Calculated properties

Compound & Space group & Functional & Remark & Mixing enthalpy with respect to R-3m Pb$_2$TeBr$_2$ and R-3m Pb$_2$TeCl$_2$ [meV atom⁻¹] \\
\hline
Pb$_4$Te$_2$Br$_3$Cl & Cm & rSCAN & doubtful: it includes the strain energy of another functional's geometry & 0.756 \\
Pb$_4$Te$_2$BrCl$_3$ & Cm & LDA & doubtful: it includes the strain energy of another functional's geometry & 1.169 \\